{"compound": "amorphous SiO2 with a surface OH density of 4.1 nm⁻²", "system": "band of the O-H stretch of OH bonded to Si (2 modes per cell) at the reacting site after the step O-H* + O-MoOCl3* → (O)2MoOCl2* + HCl (earlier: MoOCl4 binds at O-H and loses Cl as HCl), A_cell = 1.5 nm²", "method": "GGA-PBEsol", "remark": "not checked against measurements; one small patch, and a learned potential made the glass; another conformer than in r2SCAN+rVV10; the product may have lower forms", "integrated IR absorption intensity per cell, polarised along the surface normal [km/mol]": 52}
{"compound": "silicon (001) (clean, 2x1 reconstruction)", "system": "band of the Si-H stretch of SiH bonded to three Si (one mode per cell) at the reacting site after the step SnH4(g) → SnH3* + H* (at neighbouring atoms of two dimers in one row (bare Si and bare Ge)), A_cell = 2.4 nm²", "method": "r²SCAN+rVV10", "remark": "not checked against measurements; the product may have lower forms", "integrated IR absorption intensity per cell, polarised along the surface normal [km/mol]": 10}
{"compound": "hydroxylated (-111) surface of monoclinic HfO2 with 2.3 terminal OH/nm² and 2.3 bridging OH/nm²", "system": "band of the bend of OH bonded to two Hf (mixed with the antisymmetric Mo-O stretch of O bonded to Hf and Mo; the 3rd highest in wavenumber of 4 such; one mode per cell) at the reacting site before the step O-H* + O-MoO2Cl* → (O)2MoO2* + HCl (earlier: MoO2Cl2 binds at O-H and loses Cl as HCl), A_cell = 1.3 nm²", "method": "r²SCAN+rVV10", "remark": "not checked against measurements; other bonds also changed, which the equation doesn't show", "integrated IR absorption intensity per cell, polarised along the surface normal [km/mol]": 12}
{"compound": "(0001) face of beta-Si3N4 carrying 6.0 NH2 sites and 6.0 NH sites per nm²", "system": "band of the antisymmetric C-H stretch of CH3 bonded to C (2 modes per cell) at the reacting site after the step N-H* + Si(nPr)(OMe)3 → N-Si(nPr)(OMe)2* + MeOH, A_cell = 1.5 nm²", "method": "GGA-PBEsol", "remark": "not checked against measurements; the product may have lower forms", "integrated IR absorption intensity per cell, polarised along the surface normal [km/mol]": 27}
{"compound": "Ru(0001) (clean)", "system": "band of the C-C stretch of CH bonded to two C and Ru (mixed with the skeletal bend at Ru bonded to two C and 9 Ru; the 2nd highest in wavenumber of 3 such; one mode per cell) at the reacting site before the step C5H5* → C5H4* + H* (earlier: Cp is adsorbed alone), A_cell = 1.0 nm²", "method": "GGA-PBEsol", "remark": "not checked against measurements", "integrated IR absorption intensity per cell, polarised along the surface normal [km/mol]": 1.4}
{"compound": "amorphous InGaZnO4 with a surface OH density of 6.9 nm⁻²", "system": "band of the Si-O stretch of O bonded to Ga and Si (one mode per cell) at the reacting site before the step O-Si(SiCl3)Cl2* + H2O → O-Si(SiCl3)Cl(OH)* + HCl (earlier: Si2Cl6 binds at O-H and loses Cl as HCl; SiCl3 = trichlorosilyl), A_cell = 1.2 nm²", "method": "rev-vdW-DF2", "remark": "not checked against measurements; one small patch, and a learned potential made the glass", "integrated IR absorption intensity per cell, polarised along the surface normal [km/mol]": 35}
{"compound": "bare Mo(110)", "system": "band of the antisymmetric C-H stretch of CH3 bonded to N (2 modes per cell) at the reacting site before the step NMe2* → NMe* + CH3* (earlier: NMe2 is adsorbed alone), 1.1 nm² cell", "method": "GGA-PBEsol", "remark": "not checked against measurements", "integrated IR absorption intensity per cell, polarised along the surface normal [km/mol]": 1.5}